Calculated properties

Q: What does r²SCAN + SOC give for holes in Zr3Pd4Bi2Sb2 in I-42m (remark: The undoped crystal's own electrons and holes change the coefficient by 10 μV/K or more up to 10¹⁸ per cm³ at 600 K and up to 10¹⁹ at 900 K, and the second set's often at heavier doping and lower temperature too. Those values, of which some even have their sign reversed, hang on the gap, and on giving electrons and holes the same relaxation time. HSE06 gives these bands a gap of 0.58 eV)?
A: The 900 K Seebeck coefficient when doped to 1e+18 carriers per cubic centimeter is -21 μV/K, the 900 K Seebeck coefficient when doped to 1e+19 carriers per cubic centimeter is 215 μV/K, the 900 K Seebeck coefficient when doped to 1e+20 carriers per cubic centimeter is 274 μV/K and the 900 K Seebeck coefficient when doped to 1e+21 carriers per cubic centimeter is 115 μV/K.

Task: estimate the r²SCAN + SOC result for CB electrons in tetragonal Ba2AgScO4 in P4/mmm, no. 123.
Answer: 900 K Seebeck coefficient when doped to 1e+18 carriers per cubic centimeter -750 μV/K, 900 K Seebeck coefficient when doped to 1e+19 carriers per cubic centimeter -552 μV/K, 900 K Seebeck coefficient when doped to 1e+20 carriers per cubic centimeter -354 μV/K and 900 K Seebeck coefficient when doped to 1e+21 carriers per cubic centimeter -161 μV/K

Q: What does HSE06 + SOC give for p-type conduction in monoclinic Nb2P4O15 in P21, no. 4 (remark: The holes are so heavy that they may hop rather than move in bands, which the calculation assumes)?
A: The 900 K Seebeck coefficient when doped to 1e+18 carriers per cubic centimeter is 856 μV/K, the 900 K Seebeck coefficient when doped to 1e+19 carriers per cubic centimeter is 658 μV/K, the 900 K Seebeck coefficient when doped to 1e+20 carriers per cubic centimeter is 460 μV/K and the 900 K Seebeck coefficient when doped to 1e+21 carriers per cubic centimeter is 264 μV/K.

Task: estimate the r²SCAN + SOC result for CB electrons in tetragonal CaZnAsF in P4/nmm, no. 129.
Answer: 900 K Seebeck coefficient when doped to 1e+18 carriers per cubic centimeter -547 μV/K, 900 K Seebeck coefficient when doped to 1e+19 carriers per cubic centimeter -352 μV/K, 900 K Seebeck coefficient when doped to 1e+20 carriers per cubic centimeter -183 μV/K and 900 K Seebeck coefficient when doped to 1e+21 carriers per cubic centimeter -92 μV/K

Task: estimate the r²SCAN + SOC result for electrons in Rh2O3 in Pbcn (remark: The undoped crystal's own electrons and holes change the coefficient by 10 μV/K or more up to 10¹⁹ per cm³ at 900 K, and the second set's often at heavier doping and lower temperature too. Those values hang on the gap, and on giving electrons and holes the same relaxation time. r2SCAN usually makes a gap too narrow. HSE06 gives these bands a gap of 2.53 eV).
Answer: 900 K Seebeck coefficient when doped to 1e+18 carriers per cubic centimeter -430 μV/K, 900 K Seebeck coefficient when doped to 1e+19 carriers per cubic centimeter -552 μV/K, 900 K Seebeck coefficient when doped to 1e+20 carriers per cubic centimeter -382 μV/K and 900 K Seebeck coefficient when doped to 1e+21 carriers per cubic centimeter -196 μV/K

Task: estimate the HSE06 + SOC result for p-type conduction in monoclinic Rb3CuO2 in P21/c, no. 14 (remark: The holes are so heavy that they may hop rather than move in bands, which the calculation assumes).
Answer: 900 K Seebeck coefficient when doped to 1e+18 carriers per cubic centimeter 865 μV/K, 900 K Seebeck coefficient when doped to 1e+19 carriers per cubic centimeter 667 μV/K, 900 K Seebeck coefficient when doped to 1e+20 carriers per cubic centimeter 469 μV/K and 900 K Seebeck coefficient when doped to 1e+21 carriers per cubic centimeter 270 μV/K

Task: estimate the r²SCAN + SOC result for holes in Zn4B6O12Se in I-43m.
Answer: 900 K Seebeck coefficient when doped to 1e+18 carriers per cubic centimeter 874 μV/K, 900 K Seebeck coefficient when doped to 1e+19 carriers per cubic centimeter 676 μV/K, 900 K Seebeck coefficient when doped to 1e+20 carriers per cubic centimeter 477 μV/K and 900 K Seebeck coefficient when doped to 1e+21 carriers per cubic centimeter 280 μV/K

Q: What does HSE06 + SOC give for CB electrons in tetragonal TaBO4 in I41/amd, no. 141?
A: The 900 K Seebeck coefficient when doped to 1e+18 carriers per cubic centimeter is -867 μV/K, the 900 K Seebeck coefficient when doped to 1e+19 carriers per cubic centimeter is -669 μV/K, the 900 K Seebeck coefficient when doped to 1e+20 carriers per cubic centimeter is -470 μV/K and the 900 K Seebeck coefficient when doped to 1e+21 carriers per cubic centimeter is -270 μV/K.

Task: estimate the r²SCAN + SOC result for electrons in Y3IrO6 in R-3 (remark: The electrons are so heavy that they may hop rather than move in bands, which the calculation assumes).
Answer: 900 K Seebeck coefficient when doped to 1e+18 carriers per cubic centimeter -829 μV/K, 900 K Seebeck coefficient when doped to 1e+19 carriers per cubic centimeter -631 μV/K, 900 K Seebeck coefficient when doped to 1e+20 carriers per cubic centimeter -432 μV/K and 900 K Seebeck coefficient when doped to 1e+21 carriers per cubic centimeter -232 μV/K

Task: estimate the HSE06 + SOC result for CB electrons in orthorhombic BaGa2O4 in Cmc21, no. 36.
Answer: 900 K Seebeck coefficient when doped to 1e+18 carriers per cubic centimeter -511 μV/K, 900 K Seebeck coefficient when doped to 1e+19 carriers per cubic centimeter -315 μV/K and 900 K Seebeck coefficient when doped to 1e+20 carriers per cubic centimeter -138 μV/K

Q: What does HSE06 + SOC give for p-type conduction in tetragonal Zr2Ni2InBi in I-42d, no. 122?
A: The 900 K Seebeck coefficient when doped to 1e+18 carriers per cubic centimeter is -133 μV/K, the 900 K Seebeck coefficient when doped to 1e+19 carriers per cubic centimeter is 1 μV/K, the 900 K Seebeck coefficient when doped to 1e+20 carriers per cubic centimeter is 316 μV/K and the 900 K Seebeck coefficient when doped to 1e+21 carriers per cubic centimeter is 160 μV/K.

Q: What does r²SCAN + SOC give for holes in HfZrS6 in Pm?
A: The 900 K Seebeck coefficient when doped to 1e+18 carriers per cubic centimeter is 765 μV/K, the 900 K Seebeck coefficient when doped to 1e+19 carriers per cubic centimeter is 573 μV/K, the 900 K Seebeck coefficient when doped to 1e+20 carriers per cubic centimeter is 376 μV/K and the 900 K Seebeck coefficient when doped to 1e+21 carriers per cubic centimeter is 190 μV/K.

Task: estimate the HSE06 + SOC result for CB electrons in layered LiCoO2.
Answer: 900 K Seebeck coefficient when doped to 1e+18 carriers per cubic centimeter -872 μV/K, 900 K Seebeck coefficient when doped to 1e+19 carriers per cubic centimeter -674 μV/K, 900 K Seebeck coefficient when doped to 1e+20 carriers per cubic centimeter -476 μV/K and 900 K Seebeck coefficient when doped to 1e+21 carriers per cubic centimeter -282 μV/K

Q: What does r²SCAN + SOC give for p-type conduction in orthorhombic WO2F2 in Cmcm, no. 63?
A: The 900 K Seebeck coefficient when doped to 1e+18 carriers per cubic centimeter is 756 μV/K, the 900 K Seebeck coefficient when doped to 1e+19 carriers per cubic centimeter is 558 μV/K, the 900 K Seebeck coefficient when doped to 1e+20 carriers per cubic centimeter is 359 μV/K and the 900 K Seebeck coefficient when doped to 1e+21 carriers per cubic centimeter is 162 μV/K.

Task: estimate the HSE06 + SOC result for p-type conduction in orthorhombic K3SbS4 in Cmc21, no. 36.
Answer: 900 K Seebeck coefficient when doped to 1e+18 carriers per cubic centimeter 778 μV/K, 900 K Seebeck coefficient when doped to 1e+19 carriers per cubic centimeter 579 μV/K, 900 K Seebeck coefficient when doped to 1e+20 carriers per cubic centimeter 382 μV/K and 900 K Seebeck coefficient when doped to 1e+21 carriers per cubic centimeter 190 μV/K

Q: What does HSE06 + SOC give for CB electrons in orthorhombic BaPdAs2 in Cmcm, no. 63?
A: The 900 K Seebeck coefficient when doped to 1e+18 carriers per cubic centimeter is -1 μV/K, the 900 K Seebeck coefficient when doped to 1e+19 carriers per cubic centimeter is -1 μV/K, the 900 K Seebeck coefficient when doped to 1e+20 carriers per cubic centimeter is -1 μV/K and the 900 K Seebeck coefficient when doped to 1e+21 carriers per cubic centimeter is -5 μV/K.

Task: estimate the HSE06 + SOC result for CB electrons in orthorhombic Na3AlP2 in Ibam, no. 72.
Answer: 900 K Seebeck coefficient when doped to 1e+18 carriers per cubic centimeter -633 μV/K, 900 K Seebeck coefficient when doped to 1e+19 carriers per cubic centimeter -435 μV/K, 900 K Seebeck coefficient when doped to 1e+20 carriers per cubic centimeter -245 μV/K and 900 K Seebeck coefficient when doped to 1e+21 carriers per cubic centimeter -94 μV/K

Task: estimate the HSE06 + SOC result for CB electrons in monoclinic C8H8BF2LiN2O4 in P21/m, no. 11 (remark: The electrons are so heavy that they may hop rather than move in bands, which the calculation assumes).
Answer: 900 K Seebeck coefficient when doped to 1e+18 carriers per cubic centimeter -768 μV/K, 900 K Seebeck coefficient when doped to 1e+19 carriers per cubic centimeter -569 μV/K, 900 K Seebeck coefficient when doped to 1e+20 carriers per cubic centimeter -370 μV/K and 900 K Seebeck coefficient when doped to 1e+21 carriers per cubic centimeter -161 μV/K

Task: estimate the HSE06 + SOC result for p-type conduction in tetragonal CdZnS2 in I-42d, no. 122.
Answer: 900 K Seebeck coefficient when doped to 1e+18 carriers per cubic centimeter 737 μV/K, 900 K Seebeck coefficient when doped to 1e+19 carriers per cubic centimeter 539 μV/K, 900 K Seebeck coefficient when doped to 1e+20 carriers per cubic centimeter 343 μV/K and 900 K Seebeck coefficient when doped to 1e+21 carriers per cubic centimeter 162 μV/K

Task: estimate the HSE06 + SOC result for holes in SrTa2O6 in P4/mmm.
Answer: 900 K Seebeck coefficient when doped to 1e+18 carriers per cubic centimeter 822 μV/K, 900 K Seebeck coefficient when doped to 1e+19 carriers per cubic centimeter 623 μV/K, 900 K Seebeck coefficient when doped to 1e+20 carriers per cubic centimeter 425 μV/K and 900 K Seebeck coefficient when doped to 1e+21 carriers per cubic centimeter 229 μV/K

Task: estimate the r²SCAN + SOC result for CB electrons in trigonal InSiS3 in P-31m, no. 162.
Answer: 900 K Seebeck coefficient when doped to 1e+18 carriers per cubic centimeter -503 μV/K, 900 K Seebeck coefficient when doped to 1e+19 carriers per cubic centimeter -313 μV/K, 900 K Seebeck coefficient when doped to 1e+20 carriers per cubic centimeter -181 μV/K and 900 K Seebeck coefficient when doped to 1e+21 carriers per cubic centimeter -104 μV/K

Task: estimate the r²SCAN + SOC result for electrons in BiSb3Te6 in Cm (remark: The undoped crystal's own electrons and holes change the coefficient by 10 μV/K or more up to 10¹⁸ per cm³ at 300 K, up to 10¹⁹ at 600 K and up to 10²⁰ at 900 K, and the second set's often at heavier doping and lower temperature too. Those values, of which some even have their sign reversed, hang on the gap, and on giving electrons and holes the same relaxation time. r2SCAN usually makes a gap too narrow. HSE06 gives these bands a gap of 0.12 eV).
Answer: 900 K Seebeck coefficient when doped to 1e+18 carriers per cubic centimeter 30 μV/K, 900 K Seebeck coefficient when doped to 1e+19 carriers per cubic centimeter 7 μV/K, 900 K Seebeck coefficient when doped to 1e+20 carriers per cubic centimeter -108 μV/K and 900 K Seebeck coefficient when doped to 1e+21 carriers per cubic centimeter -79 μV/K

Task: estimate the r²SCAN + SOC result for electrons in OsAl2 in I4/mmm (remark: The undoped crystal's own electrons and holes change the coefficient by 10 μV/K or more up to 10¹⁹ per cm³ at 600 K and up to 10²⁰ at 900 K, and the second set's often at heavier doping and lower temperature too. Those values, of which some even have their sign reversed, hang on the gap, and on giving electrons and holes the same relaxation time. HSE06 gives these bands a gap of 1.05 eV).
Answer: 900 K Seebeck coefficient when doped to 1e+18 carriers per cubic centimeter 141 μV/K, 900 K Seebeck coefficient when doped to 1e+19 carriers per cubic centimeter -122 μV/K, 900 K Seebeck coefficient when doped to 1e+20 carriers per cubic centimeter -346 μV/K and 900 K Seebeck coefficient when doped to 1e+21 carriers per cubic centimeter -180 μV/K

Q: What does HSE06 + SOC give for p-type conduction in monoclinic YTiO3F in C2/m, no. 12?
A: The 900 K Seebeck coefficient when doped to 1e+18 carriers per cubic centimeter is 864 μV/K, the 900 K Seebeck coefficient when doped to 1e+19 carriers per cubic centimeter is 666 μV/K, the 900 K Seebeck coefficient when doped to 1e+20 carriers per cubic centimeter is 468 μV/K and the 900 K Seebeck coefficient when doped to 1e+21 carriers per cubic centimeter is 269 μV/K.

Task: estimate the r²SCAN + SOC result for CB electrons in monoclinic InAl2P3 in Cc, no. 9.
Answer: 900 K Seebeck coefficient when doped to 1e+18 carriers per cubic centimeter -623 μV/K, 900 K Seebeck coefficient when doped to 1e+19 carriers per cubic centimeter -426 μV/K, 900 K Seebeck coefficient when doped to 1e+20 carriers per cubic centimeter -237 μV/K and 900 K Seebeck coefficient when doped to 1e+21 carriers per cubic centimeter -90 μV/K

Q: What does r²SCAN + SOC give for CB electrons in orthorhombic MgMoO4 in Cmcm, no. 63 (remark: The electrons are so heavy that they may hop rather than move in bands, which the calculation assumes)?
A: The 900 K Seebeck coefficient when doped to 1e+18 carriers per cubic centimeter is -890 μV/K, the 900 K Seebeck coefficient when doped to 1e+19 carriers per cubic centimeter is -692 μV/K, the 900 K Seebeck coefficient when doped to 1e+20 carriers per cubic centimeter is -493 μV/K and the 900 K Seebeck coefficient when doped to 1e+21 carriers per cubic centimeter is -294 μV/K.

Task: estimate the HSE06 + SOC result for p-type conduction in rhombohedral Ag3MoO3F3 in R3, no. 146.
Answer: 900 K Seebeck coefficient when doped to 1e+18 carriers per cubic centimeter 806 μV/K, 900 K Seebeck coefficient when doped to 1e+19 carriers per cubic centimeter 607 μV/K, 900 K Seebeck coefficient when doped to 1e+20 carriers per cubic centimeter 409 μV/K and 900 K Seebeck coefficient when doped to 1e+21 carriers per cubic centimeter 211 μV/K

Task: estimate the HSE06 + SOC result for CB electrons in tetragonal SrLa2Ta2N6 in I4/mmm, no. 139.
Answer: 900 K Seebeck coefficient when doped to 1e+18 carriers per cubic centimeter -355 μV/K, 900 K Seebeck coefficient when doped to 1e+19 carriers per cubic centimeter -464 μV/K, 900 K Seebeck coefficient when doped to 1e+20 carriers per cubic centimeter -276 μV/K and 900 K Seebeck coefficient when doped to 1e+21 carriers per cubic centimeter -89 μV/K

Task: estimate the HSE06 + SOC result for holes in BaSeO3 in P21/m.
Answer: 900 K Seebeck coefficient when doped to 1e+18 carriers per cubic centimeter 776 μV/K, 900 K Seebeck coefficient when doped to 1e+19 carriers per cubic centimeter 577 μV/K, 900 K Seebeck coefficient when doped to 1e+20 carriers per cubic centimeter 380 μV/K and 900 K Seebeck coefficient when doped to 1e+21 carriers per cubic centimeter 187 μV/K

Task: estimate the r²SCAN + SOC result for CB electrons in orthorhombic BaCeO3 in Imma, no. 74 (remark: The electrons are so heavy that they may hop rather than move in bands, which the calculation assumes).
Answer: 900 K Seebeck coefficient when doped to 1e+18 carriers per cubic centimeter -1027 μV/K, 900 K Seebeck coefficient when doped to 1e+19 carriers per cubic centimeter -829 μV/K, 900 K Seebeck coefficient when doped to 1e+20 carriers per cubic centimeter -631 μV/K and 900 K Seebeck coefficient when doped to 1e+21 carriers per cubic centimeter -434 μV/K

Task: estimate the HSE06 + SOC result for CB electrons in tetragonal HfTiO4 in I41md, no. 109.
Answer: 900 K Seebeck coefficient when doped to 1e+18 carriers per cubic centimeter -868 μV/K, 900 K Seebeck coefficient when doped to 1e+19 carriers per cubic centimeter -670 μV/K, 900 K Seebeck coefficient when doped to 1e+20 carriers per cubic centimeter -471 μV/K and 900 K Seebeck coefficient when doped to 1e+21 carriers per cubic centimeter -273 μV/K

Task: estimate the HSE06 + SOC result for holes in KCu3Se2 in C2/m.
Answer: 900 K Seebeck coefficient when doped to 1e+18 carriers per cubic centimeter 635 μV/K, 900 K Seebeck coefficient when doped to 1e+19 carriers per cubic centimeter 483 μV/K, 900 K Seebeck coefficient when doped to 1e+20 carriers per cubic centimeter 287 μV/K and 900 K Seebeck coefficient when doped to 1e+21 carriers per cubic centimeter 117 μV/K